| compound | symmetry | system | method | result |
|---|---|---|---|---|
| MgCu₂O₄ | No. 2 | element: Li | derived from the filling of voids (a learned potential's choice of filling) | theoretical specific capacity for lithium insertion 121 mAh/g |
| VCr₂O₇ | No. 2 | - | r2SCAN+U | theoretical specific capacity for lithium insertion 98 mAh/g; average voltage V_ave on Li uptake 3.25 V |
| Mg6MnO8 | Fm-3m | - | derived from the filling of voids (the only filling that fitted) | theoretical specific capacity for lithium insertion 80 mAh/g |
| V₅Al₃Co₂O₂₀ | No. 63 | element: Li | r2SCANh | theoretical specific capacity for lithium insertion 34 mAh/g |
| α-quartz-type FePO4 | P3121 | - | r2SCAN+U | theoretical specific capacity for lithium insertion 170 mAh/g; average voltage V_ave on Li uptake 3.17 V |
| Cr2O3(AsO4) | P1 | - | r2SCAN+U | theoretical specific capacity for lithium insertion 90 mAh/g; average voltage V_ave on Li uptake 3.58 V |
| cobalt(IV) fluoride (CoF₄) | No. 148 | element: Li | derived from the filling of voids (a learned potential's choice of filling) | theoretical specific capacity for lithium insertion 65 mAh/g |
| MoCdF₆ | No. 148 | - | r2SCAN+U | theoretical specific capacity for lithium insertion 81 mAh/g; average voltage V_ave on Li uptake 3.63 V |